Calculated properties

Compound; Method; Remark; Result
rhombohedral perovskite-structured lanthanum aluminate (11−20) with a vanadium (110) overlayer; r2SCAN+rVV10; this method failed a lab check: a work of adhesion's change between two substrates; "interface separation energy 2.37 J/m²; Wad (capped at 2γ_metal) 2.37 J/m²; Young contact angle θY 101 degrees"
rock salt-structured hafnium carbide (001) with a cobalt aluminide (110) overlayer; r2SCAN+rVV10; -; "interface separation energy 2.69 J/m²; Wad (capped at 2γ_metal) 2.69 J/m²; Young contact angle θY 90 degrees; interfacial separation 2.15 Å"
Al3Sc(111) on Al2O3(100) (β-gallia structure); r2SCAN+rVV10; -; interfacial separation 2.75 Å
bismuth oxytelluride (112) deposited on Ba2PdF6 (111); r2SCAN+rVV10 with HSE06 band edges; -; ΔEv (Bi2O2Te relative to Ba2PdF6) 2.71 eV
Cu2HgGeS4 (110) contacted by palladium diantimonide (110); r2SCAN+rVV10 with HSE06 band edges; this method failed a lab check: a barrier's change between two metals on one substrate; "barrier height ΦBn 0.55 eV; barrier height ΦBp 0.53 eV"
amorphous SiO2/largely crystalline HfO2 with an oxide layer of 50% Dy and 50% Gd, at 3.6×10¹⁴ cations/cm²; r²SCAN; "a learned potential made the glass; this method failed its lab check"; "gate threshold voltage shift -0.305 V; thickness gain 1.305 Å; relative energy per cation (crystalline oxide = 0) -0.076 eV"
anti-rutile-structured dititanium nitride (101) with a nickel monoaluminide (110) overlayer; r2SCAN+rVV10; -; "interface separation energy 2.69 J/m²; Wad (capped at 2γ_metal) 2.69 J/m²; Young contact angle θY 70 degrees; interfacial separation 2.15 Å"
copper gallium telluride (110)/arsenic triselenide (010) junction; r2SCAN+rVV10; -; "work of separation per unit area 0.31 J/m²; closest atomic contact across the interface 2.49 Å; interfacial dipole 0.28 eV"
P41212 TeO2(101) on P3121 GaAsO4(0001); r2SCAN+rVV10; -; "work of separation per unit area 1.28 J/m²; closest atomic contact across the interface 1.85 Å"
Pmn21 Cu2HgSiSe4(110) on P42/nmc ZrO2(101); r2SCAN+rVV10; -; "work of separation per unit area 0.37 J/m²; closest atomic contact across the interface 1.99 Å; interfacial dipole 0.03 eV"
zirconium carbide (100)/Sr3BiN (100) junction; r2SCAN+rVV10; this method failed a lab check: work of separation; work of separation per unit area 1.01 J/m²
ScAl3N4 (010) [wurtzite (11-20)]/gallium phosphide (110) junction; r2SCAN+rVV10; -; "work of separation per unit area 1.26 J/m²; closest atomic contact across the interface 1.75 Å; interfacial dipole -1.39 eV"
P63/mmc V2AlC(10-10) on Pnma PtSi(101); r2SCAN+rVV10; -; "work of separation per unit area 2.35 J/m²; closest atomic contact across the interface 1.92 Å; contact potential difference -0.74 eV"
CoSi on Ga2AsSb(110); r2SCAN with HSE06 band edges; "this method failed a lab check: a barrier's change between two contacts on one III–V crystal; this method failed a lab check: a barrier's change between two nitrides or other such compounds on Si or Ge"; "barrier height ΦBn 0.14 eV; barrier height ΦBp 0.28 eV"
I4/m Nb5Te4(110) on R-3m NaHoS2(10-14); r2SCAN+rVV10; this method failed a lab check: work of separation; work of separation per unit area 0.37 J/m²
YbIn (110)/LaMg3 (110) junction; r2SCAN+rVV10; -; "work of separation per unit area 1.94 J/m²; closest atomic contact across the interface 3.16 Å; contact potential difference 0.13 eV"